First-principles data

| compound | functional | relative energy of the hcp site with respect to the fcc site [eV] |
|---|---|---|
| a single Ta adatom on Au(111) under 1.5% of biaxial compression | r2SCAN+rVV10 | -0.008 |